Simulation summary

1. tetragonal Ba1 O6 Sc1 Sr1 Ta1 (P42/mmc): PW91 (remark: doubtful: it includes the strain energy of another functional's geometry) ΔE relative to the F-43m configuration -1.708 meV/atom